crystal	system	functional	remark	¹⁷O quadrupolar coupling constant C_Q [MHz]
amorphous InGaZnO4 (cooled at 270 K/ps)	O atom (bonded to 1 In and 2 Ga at 1.85 to 2.24 Å), defect-free, quenched sample 8	LAK on r2SCAN geometries	such values missed their lab check; a learned potential made the glass	5.08